Simulation summary

formula, symmetry, case, method, remark, nitrogen adsorption energy calculated with the RPBE functional [eV]
monoclinic Sc3 Se2 Te2(001) surface, "C2/m, #12", -, RPBE, -, -0.11
orthorhombic Fe1 K2 Na1 O3(101) surface, "Cmme, #67", -, RPBE, relaxed again to a volume 9% larger than its try's, 1.22
hexagonal Fe2 Mn3 Si3(0001) surface, "P6_3/mcm, #193", slab: large, RPBE, -, -0.26
monoclinic Mg11 Pt1 Sr1(110) surface, "C2/m, #12", -, RPBE, -, -0.78
rhombohedral Al3 Ni1 Zr2(02-21) surface, "R-3m, #166", -, RPBE, -, -1.84
orthorhombic Al6 Ca3 Pt4 Zn1(010) surface, "Immm, #71", -, RPBE, -, -1.17
orthorhombic As2 Sc3(013) surface, "Pnma, #62", -, RPBE, -, -2.81
α-BaAl2Ge2, -, -, RPBE, -, -0.37
U2PtAl3, P63/mmc, (10-10) surface, RPBE, -, -1.60
BaCaBi3, Pnna, (110) surface, RPBE, -, 0.87
hexagonal Au2 La1(10-11) surface, "P6/mmm, #191", -, RPBE, -, -0.17
cubic Ca3 Mg1 O1(100) surface, "Pm-3m, #221", -, RPBE, -, -1.36
Au2Ge, Cmmm, (010) surface, RPBE, -, 1.72
hexagonal Ga5 Ra3(0001) surface, "P6_3/mmc, #194", -, RPBE, relaxed again to a c axis 7% longer than its try's, 0.17
monoclinic Cu1 Mg1 O2(10-1) surface, "C2/m, #12", -, RPBE, relaxed again to a volume 10% larger than its try's, 2.21
rock-salt ScAs, Fm-3m, (100) surface, RPBE, -, 1.35
MgHf3N4, R-3m, (01-18) surface, RPBE, -, 0.74
orthorhombic Fe1 P1 Ti1(210) surface, "Pnma, #62", slab: large, RPBE, -, -1.20
Fe3AlC, R-3m, (10-11) surface, RPBE, -, -0.68
hexagonal N2 Si1 Zr3(10-10) surface, "P6_3/mmc, #194", -, RPBE, -, -1.19
CeIrCd2, Cmcm, (010) surface, RPBE, -, -1.05
monoclinic C2 Nb2 Ti1(10-1) surface, "C2/c, #15", -, RPBE, -, -3.13
hexagonal In1 N2 Ti3(10-10) surface, "P6_3/mmc, #194", -, RPBE, -, -0.97
orthorhombic Au4 Si2 Y1(010) surface, "Cmmm, #65", -, RPBE, -, 1.55
orthorhombic Tc1 U2(010) surface, "Cmmm, #65", -, RPBE, -, -1.31
C14 Laves phase Mg2Cu3Si, -, -, RPBE, +0.82 eV on another face, 0.20
hexagonal As1 Cu1 Li2(11-20) surface, "P6_3/mmc, #194", -, RPBE, -, 1.71
orthorhombic Al2 Ba3 In3(010) surface, "Cmcm, #63", -, RPBE, -, 0.10
orthorhombic B1 Se3 Y4(201) surface, "Cmmm, #65", -, RPBE, -, -1.91
orthorhombic Ga1 Pt1 Tm1(210) surface, "Pnma, #62", -, RPBE, -, -0.43
Heusler Ni2TaAl(110) surface, -, -, RPBE, -, -1.84
orthorhombic Al3 Co4 Ge1(001) surface, "Pmmm, #47", -, RPBE, -, -0.32